Computed values

With r2SCAN, we obtain for a neutral Ta vacancy in Ta2CoAl3 (space group R-3m) (24-atom cell, from the pure elements) a defect formation energy of 3.75 eV.

Calculations on neutral interstitial Fr in FrHO (space group Cmc2_1, no. 36) (relative to the pure elements, supercell of 36 atoms) with MS1 (remark: doubtful: it includes the strain energy of another functional's geometry) yield a defect formation energy of 5.97 eV.

Calculations on a neutral Si vacancy in a sheet of YSiTe3 (40-atom cell, from the pure elements) with r2SCAN yield a defect formation energy of 3.45 eV.

With WC, we obtain for the neutral O vacancy (site 2 of 2) in Ag2Fe2O5S2Sr3 (space group I4/mmm, no. 139) (relative to the pure elements, supercell of 28 atoms) (remark: not the ground state; doubtful: it includes the strain energy of another functional's geometry) a defect formation energy of 3.79 eV.

With r2SCAN, we obtain for the neutral Sb vacancy in AsGaIn2Sb2 (space group I-4m2, no. 119) (relative to the pure elements, supercell of 30 atoms) (remark: doubtful) a defect formation energy of 2.54 eV.

With SevenNet-0 (machine-learned potential), we obtain for the neutral W vacancy (next to 4 Ge and 6 Si) in GeMo2Si7W2 (space group P4mm, no. 99) (relative to the pure elements, supercell of 48 atoms) a defect formation energy of 1.79 eV.

Calculations on neutral O in an interstitial position in Mg-Cu-Ga compound MgCu5Ga2 (space group P4/mmm, no. 123) (relative to the pure elements, supercell of 32 atoms) with r2SCAN yield a defect formation energy of -1.96 eV.

Calculations on the neutral Na vacancy (site 1 of 2) in sodium molybdenum chloride (Na3MoCl6) (space group P-31c, no. 163) (relative to the pure elements, supercell of 40 atoms) with PBEsol yield a defect formation energy of 2.92 eV.

Calculations on a neutral Co-on-Nb antisite (next to 5 Al, 7 Co and 4 Nb) in NbCoAl (space group Amm2) (36-atom cell, from the pure elements) with PET-OMat-S (machine-learned potential) yield a defect formation energy of 0.61 eV.

With PET-OMAD-S (machine-learned potential), we obtain for the neutral B vacancy in calcium rhodium boride (Ca2Rh6B) (space group Fm-3m, no. 225) (relative to the pure elements, supercell of 36 atoms) a defect formation energy of 2.73 eV.

Calculations on the neutral In vacancy (site 2 of 4) in indium aluminum nitride (In5Al3N8) (space group Pm, no. 6) (relative to the pure elements, supercell of 32 atoms) with PBEsol yield a defect formation energy of 6.31 eV.

With r²SCAN+D3(BJ), we obtain for the neutral La vacancy in LaPSe (space group Pnma, no. 62) (relative to the pure elements, supercell of 24 atoms) a defect formation energy of 7.75 eV.